DFT results

Compound & Space group & Theory & Result \\
\hline
trigonal Zn$_{2}$InAs$_{2}$ (zinc indium arsenide) & P$\bar{3}$m1, no. 164 & r²SCAN & Zn 3d PDOS at E$_{F}$ (states/eV/Zn atom) 0.007; In 5s PDOS at E$_{F}$ (states/eV/In atom) 0.37; In 5p PDOS at E$_{F}$ (states/eV/In atom) 0.058; As 4s PDOS at E$_{F}$ (states/eV/As atom) 0.013; As 4p PDOS at E$_{F}$ (states/eV/As atom) 0.25 \\
cubic AgTe$_{3}$ (silver telluride) & Im$\bar{3}$m, no. 229 & r2SCAN+rVV10 & Ag 4d PDOS at E$_{F}$ (states/eV/Ag atom) 0.19; Te 5s PDOS at E$_{F}$ (states/eV/Te atom) 0.035; Te 5p PDOS at E$_{F}$ (states/eV/Te atom) 0.67 \\
orthorhombic Ba$_{2}$CrThTe$_{7}$ (barium chromium thorium telluride) & Pnma, no. 62 & r2SCAN+rVV10 & Ba 5d PDOS at E$_{F}$ (states/eV/Ba atom) 0.025; Cr 3d PDOS at E$_{F}$ (states/eV/Cr atom) 0.060; Th 6d PDOS at E$_{F}$ (states/eV/Th atom) 0.038; Th 5f PDOS at E$_{F}$ (states/eV/Th atom) 0.050; Te 5s PDOS at E$_{F}$ (states/eV/Te atom) 0.007; Te 5p PDOS at E$_{F}$ (states/eV/Te atom) 0.11 \\
NiTi6N3 & P21/m & r²SCAN & Ni 3d PDOS at E$_{F}$ (states/eV/Ni atom) 0.63; Ti 3d PDOS at E$_{F}$ (states/eV/Ti atom) 0.66; N 2p PDOS at E$_{F}$ (states/eV/N atom) 0.043 \\
rhombohedral NiCu$_{2}$P (nickel copper phosphide) & R3m, no. 160 & r²SCAN & Ni 3d PDOS at E$_{F}$ (states/eV/Ni atom) 0.57; Cu 3d PDOS at E$_{F}$ (states/eV/Cu atom) 0.19; P 3p PDOS at E$_{F}$ (states/eV/P atom) 0.52 \\
YFe2O4 & C2/m & r2SCAN+U & Y 4d PDOS at E$_{F}$ (states/eV/Y atom) 0.002; Fe 3d PDOS at E$_{F}$ (states/eV/Fe atom) 0.46; O 2p PDOS at E$_{F}$ (states/eV/O atom) 0.041 \\
cubic Y-Al-Sn compound YAl$_{4}$Sn & F$\bar{4}$3m, no. 216 & r²SCAN & Y 4d PDOS at E$_{F}$ (states/eV/Y atom) 1.21; Al 3p PDOS at E$_{F}$ (states/eV/Al atom) 0.32; Sn 5s PDOS at E$_{F}$ (states/eV/Sn atom) 0.073; Sn 5p PDOS at E$_{F}$ (states/eV/Sn atom) 0.36 \\
monoclinic Pd-Au-Sn compound Pd$_{4}$AuSn & C2/m, no. 12 & r²SCAN & Pd 4d PDOS at E$_{F}$ (states/eV/Pd atom) 0.32; Au 5d PDOS at E$_{F}$ (states/eV/Au atom) 0.11; Sn 5s PDOS at E$_{F}$ (states/eV/Sn atom) 0.13; Sn 5p PDOS at E$_{F}$ (states/eV/Sn atom) 0.30 \\
monoclinic Ra$_{3}$Mg$_{2}$As$_{4}$ (radium magnesium arsenide) & C2/m, no. 12 & r2SCAN+rVV10 & Ra 6d PDOS at E$_{F}$ (states/eV/Ra atom) 0.036; As 4s PDOS at E$_{F}$ (states/eV/As atom) 0.004; As 4p PDOS at E$_{F}$ (states/eV/As atom) 0.062 \\
monoclinic Ni-Pt-Au compound NiPt$_{8}$Au$_{2}$ & C2/m, no. 12 & r²SCAN & Ni 3d PDOS at E$_{F}$ (states/eV/Ni atom) 0.65; Pt 5d PDOS at E$_{F}$ (states/eV/Pt atom) 1.05; Au 5d PDOS at E$_{F}$ (states/eV/Au atom) 0.26 \\
hexagonal CaNb$_{3}$S$_{6}$ (calcium niobium sulfide) & P6$_{3}$22, no. 182 & r²SCAN & Ca 3d PDOS at E$_{F}$ (states/eV/Ca atom) 0.10; Nb 4d PDOS at E$_{F}$ (states/eV/Nb atom) 0.97; S 3p PDOS at E$_{F}$ (states/eV/S atom) 0.097 \\
trigonal ZrNb$_{3}$Ga$_{2}$C$_{2}$ (zirconium niobium gallium carbide) & P3m1, no. 156 & r²SCAN & Zr 4d PDOS at E$_{F}$ (states/eV/Zr atom) 0.58; Nb 4d PDOS at E$_{F}$ (states/eV/Nb atom) 0.62; Ga 4s PDOS at E$_{F}$ (states/eV/Ga atom) 0.008; Ga 4p PDOS at E$_{F}$ (states/eV/Ga atom) 0.17; C 2p PDOS at E$_{F}$ (states/eV/C atom) 0.062 \\
tetragonal Ni-Pt compound Ni$_{4}$Pt & I4/m, no. 87 & r²SCAN & Ni 3d PDOS at E$_{F}$ (states/eV/Ni atom) 1.18; Pt 5d PDOS at E$_{F}$ (states/eV/Pt atom) 0.43 \\
Nd2Co3Al9 & Cmcm & r²SCAN & Nd 5d PDOS at E$_{F}$ (states/eV/Nd atom) 0.66; Co 3d PDOS at E$_{F}$ (states/eV/Co atom) 0.80; Al 3p PDOS at E$_{F}$ (states/eV/Al atom) 0.22 \\
Ag7Te3S & Cm & r²SCAN & Ag 4d PDOS at E$_{F}$ (states/eV/Ag atom) 0.13; Te 5s PDOS at E$_{F}$ (states/eV/Te atom) 0.007; Te 5p PDOS at E$_{F}$ (states/eV/Te atom) 0.84; S 3p PDOS at E$_{F}$ (states/eV/S atom) 0.44 \\
orthorhombic Ba-Zn-In compound Ba$_{6}$Zn$_{2}$In & Immm, no. 71 & r²SCAN & Ba 5d PDOS at E$_{F}$ (states/eV/Ba atom) 0.63; Zn 3d PDOS at E$_{F}$ (states/eV/Zn atom) 0.004; In 5s PDOS at E$_{F}$ (states/eV/In atom) 0.028; In 5p PDOS at E$_{F}$ (states/eV/In atom) 0.88 \\